{"formula": "near-interfacial O_i defect in an a-HfO2/a-InGaZn4O7 stack", "case": "2.8 Å into the amorphous InGaZn4O7 from interface 1, bonded to 1 In + 1 O + 1 Zn at charge +1, bonded to 1 Ga + 3 Zn at charge -2", "xc": "HISS", "remark": "one site in one model; shallow levels aren't counted; its depth differs with its charge", "energetically favored charge state with the Fermi level at the top of the valence band of amorphous InGaZn4O7 [e]": 1, "q(E_F = E_CBM), a-InGaZn4O7 [e]": -2}
{"formula": "O vacancy with 2 added H atoms near the amorphous Al2O3/amorphous InGaZn4O7 interface", "case": "in the amorphous Al2O3, 5.2 Å away from interface 1", "xc": "HSE", "remark": "one site in one model; shallow levels aren't counted; the passivant doesn't stay bonded at the defect; includes a wider rearrangement of the stack", "energetically favored charge state with the Fermi level at the top of the valence band of amorphous InGaZn4O7 [e]": 4, "q(E_F = E_CBM), a-InGaZn4O7 [e]": 2}